r2SCAN on r2SCAN+rVV10 geometries predicts that a surface Hf atom (bonded to 7 O, and to F of the adsorbate; 2.4 Å below the adsorbate-free surface's top heavy atom) beside intact adsorbed MoF6 on hydroxylated (-111) surface of monoclinic HfO2 (2.3 terminal OH/nm², 2.3 bridging OH/nm², 2.3 H2O/nm²) (adsorbate coverage of 0.76 per nm²) (remark: a bond of the surface opens) has a Bader charge of Hf (ground state) of 2.66 e and a Bader charge of Hf (with the core hole, counting its charge) of 2.82 e.
LAK on r2SCAN+rVV10 geometries gives 2H-MoSe2 (P63/mmc) with Sb on 6.25% of the Se sites (2.0×10²¹ cm⁻³) (bulk layered crystal, periodic array of neutral dopants, at the undoped r2SCAN+rVV10 lattice, no spin-orbit coupling) (remark: not checked against measurements) a share of the conduction band edge on Sb of 2.1 % and a spin splitting of the conduction band edge (minority minus majority) of 0.045 eV.
PBEsol on HSE06 geometries predicts that a Mg–N defect pair (Mg_Zr–N_O) in monoclinic ZrO2 [P2_1/c] (charge +2, spin 1/2, on the O site with 3 Zr at a mean 2.09 Å, about C1 symmetry, nucleus: Zr with 7 O at 2.04 to 2.47 Å, 3.54 Å from the atom with the most spin) has a quadrupole coupling eQVzz/h of ⁹¹Zr of -47.5 MHz and a net spin on the atom (in its Voronoi cell) of 0.005 electrons.
harmonic transition-state theory on r2SCAN+rVV10//rev-vdW-DF2 predicts that SiHCl3* → SiCl3* + H* on F-precovered, Si-terminated TaSi2(10-12) (15.7 F/nm²) (lateral cell area: 1.53 nm²) (remark: the same calculation in rev-vdW-DF2 missed its lab check on clean surfaces' barriers; the layer has a lower arrangement that the search missed; the surface itself rearranges; counts from the reactant's rearranged layer; the top may be too high, as its layer is in a higher form than the reactant's; the search may have missed a lower arrangement of the layer; may include a further rebuilding of the surface; may be too fast, as any rise to the separated fragments isn't counted) has a log10 of the reaction probability per collision from the gas (300 °C, if the layer doesn't block it) of -19.8.
B2GP-PLYP-D3(BJ)//ωB97X-D3(BJ) gives the gas-phase dissociative electron attachment e⁻ + Co(CO)2(NO)(thf) → Co(CO)2(thf) + NO⁻ (thf: tetrahydrofuran) (remark: not checked against measurements; spin-contaminated) a thermochemical threshold energy at 0 K of 1.99 eV.
CCSD(T)//ωB97X-D3(BJ) gives the gas-phase dissociative electron attachment e⁻ + IrCp(PH3) → Ir(PH3) + Cp⁻ (remark: not checked against measurements) a thermochemical threshold energy at 0 K of 1.45 eV.
RPBE//rev-vdW-DF2 gives the reaction Ru(acac)2(CO)2* + H* → Ru(acac)(CO)2* + Hacac* on Al-terminated RuAl(100) precovered with 11.2 H per nm² (1.61 nm² cell, Hacac: acetylacetone (enol), acac: acetylacetonate) (remark: the barrier may be too low, as DFT didn't follow the whole path; DFT didn't follow the whole path) an activation barrier from the separately adsorbed reactants of 2.20 eV.
harmonic transition-state theory on optB88-vdW//rev-vdW-DF2 predicts that the reaction WO2Cl2* + Si* → WO2Cl* + SiCl* on Si-terminated tetragonal WSi2(112) precovered with 12.9 O per nm² (1.24 nm² cell) (remark: the same calculation in rev-vdW-DF2 missed its lab check on clean surfaces' barriers; the surface itself rearranges; an adsorbed state may be short-lived; it may split as it lands; the layer rearranges into a higher form than its reference, and a lower one may exist; the barrier may be far too high, as the path may not begin at the reactant's lowest pose; may include a further rebuilding of the surface; only an estimate, as no saddle converged) has a log10 of the forward rate constant in s⁻¹ (200 °C, per site at unit coverages) of -31.3, a log10 of the forward rate constant in s⁻¹ (300 °C, per site at unit coverages) of -23.8 and a log10 of the forward rate constant in s⁻¹ (400 °C, per site at unit coverages) of -18.6.